DFT results

formula; space group; case; functional; remark; result
gallium mononitride; P63mc, No. 186; ordered alloy with iron at a site fraction x = 1/8 on the gallium sublattice, wurtzite structure, neutral Ga7FeN8 cell of symmetry P3m1, in tension along [0001], other stresses relaxed; r2SCAN meta-GGA; -; "total magnetization per 16-atom cell under 12.5% tensile strain 5 μB; total magnetization per 16-atom cell under 13.9% tensile strain 5 μB; total magnetization per 16-atom cell under 15% tensile strain 5 μB; total magnetization per 16-atom cell under 15.6% tensile strain 5 μB; total magnetization per 16-atom cell under 16.2% tensile strain 5 μB; total magnetization per 16-atom cell under 17.5% tensile strain 5 μB"
SiMe3Cl adsorbed on aminated monoclinic HfO2(001), with 3.8 bridging NH2 and 3.8 bridging OH per nm²; -; coverage 0.95 per nm², intact; RPA+rSE@PBEsol//r2SCAN+rVV10; "not checked against measurements; the surface is metastable, as it has a lower form; at best metastable, as a reacted form is lower in r2SCAN+rVV10"; ΔE_ads (negative means binding) -0.49 eV
BI3/Mo(111) adsorption system; -; -; r2SCAN+rVV10//rev-vdW-DF2; the same calculation in rev-vdW-DF2 missed its lab check; "binding energy to the surface (negative if bound) -2.90 eV; formation energy referenced to gas-phase HI, BH3 and H2 -4.58 eV"
an antiparallel bilayer of SnSe2 in AbC CbA stacking; -; under a vertical pressure of 4 GPa, sites lettered from the bottom, anions in capitals; optB86b-vdW; "not checked against measurements; sensitive to the choice of valence shells"; "relative enthalpy H_rel (reference: AbC AcB stacking) 382.41 meV per unit cell; vdW gap d_vdW (atomic plane to atomic plane) 3.343 Å"
oxygen-deficient Bi-doped rutile TiO2 (2 Ti-site Bi and 1 O vacancy in 8 f.u.); -; lowest arrangement found, stress-free, space group Cm; r2SCAN+rVV10; not checked against measurements; "Bi effective coordination number 5.2; maximum displacement d_max of Bi from its ideal site 0.60 Å; maximum displacement d_max of O from its ideal site 0.43 Å"
reaction Ir(acac)3(g) + AlCl3(g) + 12 H2(g) → IrAl(s) + 15/2 C2H4(g) + 3 HCl(g) + 6 H2O(g); -; acac: acetylacetonate; optB88-vdW//rev-vdW-DF2; this method missed its lab check, putting depositions too far uphill; "ΔE_rxn (electronic) 2.07 eV; Gibbs reaction energy at 200 °C, all gases at 1 bar each -0.08 eV; Gibbs reaction energy at 300 °C, all gases at 1 bar each -0.79 eV; Gibbs reaction energy at 400 °C, all gases at 1 bar each -1.44 eV"
the gas-phase dissociative electron attachment e⁻ + MoO2Cl(OEt) → MoOCl(OEt) + O⁻; -; -; ωB97M-V//ωB97X-D3(BJ); "not checked against measurements; unsure, as CCSD(T) disagrees"; thermochemical onset at 0 K 4.57 eV
gas-phase dissociative ionization e⁻ + Y(iPr-fmd) → Y⁺ + iPr-fmd + 2 e⁻; -; iPr-fmd: N,N'-diisopropylformamidinato; ωB97M-V//ωB97X-D3(BJ); "not checked against measurements; a ground state's spin is unsure; spin-contaminated"; thermochemical onset at 0 K 10.75 eV
a-SiO2 slab with 4.1 surface OH per nm²; -; "reaction [C8H11O2Si]* + Ru(tmm)(CO)3 → [C8H11O2Si]Ru(tmm)(CO)2* + CO (Ru(tmm)(CO)3 = tricarbonyl(trimethylenemethane)ruthenium) at a full inhibitor layer of trimethoxy(phenyl)silane (bound by SiPh(OMe)3 + H* → SiC8H11O2* + CH4O; 2.1 per nm²), less one molecule per cell,, 1.45 nm² cell"; HSE06-D3(BJ)//r2SCAN+rVV10; "not checked against measurements; one patch of a glass that a learned potential made; the reference layer relaxed to a lower form; the separated products may be too high; the slab has a lower form"; reaction energy including product desorption, relative to the separated reactants 1.26 eV
gas-phase dissociative electron attachment e⁻ + SiF3(NEt2) → SiF3 + NEt2⁻; -; -; r2SCAN-D4//ωB97X-D3(BJ); not checked against measurements; thermochemical onset at 0 K 3.55 eV
unsaturated bond on a Si atom bonded to three C atoms, close to the interface of SiO2 on 4H-SiC(11-20); -; 0.8 Å into the 4H-SiC from interface 1; HSE06 hybrid DFT; one site in one model; "net magnetic moment (spin only) in charge state -1 0.00 μB; shortest interatomic distance from the Si atom to a bonded neighbour, C, charge state -1 1.914 Å; IAO atomic charge of Si for the defect in charge state -1 0.36 e"
Sn5Sr3; Cmcm, No. 63; r2SCAN structure, axes b < a < c; LAK + Boltzmann transport with a constant mean free path; the same calculation in r2SCAN missed its lab check; "Hall carrier density at 295 K from the absolute value of the average Hall coefficient 3.81 ×10²² cm⁻³; Hall mobility μH at 295 K per nanometer of mean free path 0.506 cm²/(V s)"
one In atom on a free-standing trigonal-prismatic (1H) TaS2 monolayer missing one S atom from its upper face; -; -; RPBE on rev-vdW-DF2 geometries; the same calculation in r2SCAN+rVV10 missed its lab check; "ΔETS for atom permeation, referenced to the gas-phase atom 2.41 eV; transition-state energy for passing through the sheet, relative to an adatom on the pristine sheet 4.99 eV"
a-Al2O3 slab with 7.2 surface OH per nm²; -; "reaction [C2H3O2]* + AlMe3 → Me* + [C2H3O2]AlMe2* (AlMe3 = trimethylaluminium) at a full inhibitor layer of acetic acid (bound by AcOH + OH* → C2H3O2* + H2O; 5.4 per nm²), less one molecule per cell,, 1.11 nm² cell, gas at 10 Pa"; transition-state theory on ωB97M-V//r2SCAN+rVV10; "not checked against measurements; a chelated product may be lower; one patch of a glass that a learned potential made; other bonds change too; the product can fall back, so it assumes a further step that takes 1 s; the reference layer relaxed to a lower form; the slab has a lower form; with estimated vibrations"; "log10 of the net rate per site in s⁻¹ at 150 °C, ignoring competing reactions -14.1; log10 of the net rate per site in s⁻¹ at 250 °C, ignoring competing reactions -12.1; log10 of the net rate per site in s⁻¹ at 350 °C, ignoring competing reactions -12.5"
bare TiN(100) slab; -; "reaction Mo(NMe2)4 → C8H23MoN4* + H* (by C-H scission, on the surface's metal atoms; Mo(NMe2)4 = tetrakis(dimethylamido)molybdenum) at a full inhibitor layer of aniline (bound by aniline → C6H6N* + ½ H2; 4.5 per nm²), less one molecule per cell,, 1.78 nm² cell, gas at 10 Pa"; transition-state theory on optB88-vdW//r2SCAN+rVV10; "not checked against measurements; from a constrained structure, not a true saddle; other bonds change too; with estimated vibrations"; log10 of the backward rate constant (s⁻¹) at 250 °C 7.9
perovskite-phase CaTiO3 with Hf occupying 4 of the Ti sites in 8 formula units; -; one quasi-random cell, stress-free, space group P1, pseudocubic axes a ≤ b ≤ c; DFT-LDA; "the same calculation in r2SCAN+rVV10 missed its lab check; the cell is polar, so this may be a frozen ferroelectric's response"; "soft-mode frequency ωs in the a direction 80 1/cm; soft-mode frequency ωs in the b direction 188 1/cm; soft-mode frequency along the c axis 132 1/cm; soft-mode share of the a-axis lattice permittivity 0.11; Δε_soft/ε_ion along b 0.12; ratio of the soft-mode dielectric strength to the ionic permittivity along c 0.07"
indium monophosphide; F-43m, No. 216; zirconium on an indium site at a coherent twin boundary (CTB) on (111), a rotation twin, charge +1; r2SCAN (VASP); -; "QTAIM charge of Zr in the site adjacent to the fault plane 1.8 e; distance from Zr on the site closest to the fault plane to its nearest P neighbor 2.531 Å; Zr off-site displacement (site nearest the fault plane) 0.01 Å; Q_Bader(Zr), far from the fault 1.9 e; d_min(Zr–P) far from the fault 2.539 Å; off-center displacement of Zr far from the fault 0.00 Å"
Hf_Al at the 180° (21-30) domain wall in wurtzite AlN; -; an IDB* with a kink every 2½ cells, whose step moves those kinks, charge +1, one defect per 123 Å² of wall; HSE06 on r2SCAN+rVV10 geometries; not checked against measurements; energy barrier for moving the defect-free domain wall over the same wall area 1.497 eV
β-Si3N4(0001) slab with 6.0 NH2 and 6.0 NH surface sites per nm²; -; "reaction N-SiH2I* + NH2 → N-SiHI* + NH3 (hydrogen abstraction by a radical; following N-H* + SiH2I2 → N-SiH2I* + HI; the grafted Si is bonded to one NH of the surface), 1.50 nm² cell"; rev-vdW-DF2//r2SCAN+rVV10; not checked against measurements; "Ea (from the adsorbed state) -0.03 eV; saddle-point energy relative to the reactant asymptote -0.28 eV; backward activation energy from the adsorbed product complex 1.11 eV; effective barrier with desorption included (largest climb from any state to a later one along the reaction path) 0.29 eV"
bare Ru(0001); -; "reaction Ta(NMe2)5 → Ta(NMe2)4* + NMe2* (Ta(NMe2)5 = pentakis(dimethylamido)tantalum) at a full inhibitor layer of butanethiol (bound by BuSH → C4H9S* + ½ H2; 5.7 per nm²), 1.57 nm² cell, gas at 10 Pa"; transition-state theory on rev-vdW-DF2//r2SCAN+rVV10; "not checked against measurements; a surface atom is drawn up, over an unknown barrier; from a constrained structure, not a true saddle; the final products' energy is unknown; the top may be a constrained point on the way into the layer; with estimated vibrations"; "log10 of the net rate per site in s⁻¹ at 150 °C, ignoring competing reactions -80.9; log10 of the net rate per site in s⁻¹ at 250 °C, ignoring competing reactions -66.7; log10 of the net rate per site in s⁻¹ at 350 °C, ignoring competing reactions -56.9"
amorphous In-Ga-Zn oxide (In:Ga:Zn = 4:2:3); -; "In atom (neighbours O at 2.09, 2.18, 2.22, 2.27 and 2.43 Å; H at 1.80 Å; nearest metal In at 3.08 Å; 1.8 Å from the defect) at an O vacancy holding two H (charge +2; as one H on metal and a hydroxyl; the missing O was bonded to 3 In; nearest metals In at 2.1 Å, In at 2.5 Å, Zn at 2.8 Å, In at 2.9 Å and Zn at 3.4 Å)"; HSE06 ΔSCF on r2SCAN geometries; "not checked against measurements; a learned potential made the glass; without the cell's charged background, about 0.2 eV higher per unit of positive charge"; ΔBE(In 3d) relative to the In mean in the defect-free film 0.07 eV
Cd2Sr; Imma, No. 74; r2SCAN structure, axes a < b < c; HSE06 hybrid DFT; -; "a-axis ρ₀λ figure of merit in the constant-mean-free-path approximation 19.0 ×10⁻¹⁶ Ω m²; ρ₀λ product along b (constant mean free path approximation) 20.9 ×10⁻¹⁶ Ω m²; resistivity–mean free path product for transport along c, constant-λ approximation 19.7 ×10⁻¹⁶ Ω m²; ρ0λ from the directionally averaged conductivity in the constant-mean-free-path approximation 19.8 ×10⁻¹⁶ Ω m²"
N on O's site in amorphous In-Ga-Zn oxide (In:Ga:Zn = 1:2:1); -; at an O site originally bonded to Zn at 1.87 Å, Zn at 1.91 Å, In at 1.99 Å; HSE06 hybrid DFT; "a learned potential made the glass; not checked against measurements, and a related check on crystals missed; a single hole may be bound too weakly; one site in one model; includes a lasting rearrangement of the glass"; effective Hubbard correlation energy U of the defect 0.25 eV
gas-phase dissociative ionization e⁻ + nacnac → CH3NC(CH3)CHC(CH3)N + CH3⁺ + 2 e⁻; -; parent molecule: the neutral radical of the N,N'-dimethyl-2,4-pentanediiminato ligand; B2GP-PLYP-D3(BJ)//ωB97X-D3(BJ); "not checked against measurements; spin-contaminated"; thermochemical onset at 0 K 12.72 eV